Computed values

Formula & Theory & Remark & Bond dissociation enthalpy at 298 K [kJ/mol] \\
\hline
gas-phase reaction BHCl2 → BHCl + Cl & CCSD(T)//PBE0-D3(BJ) & not checked against measurements & 502.8 \\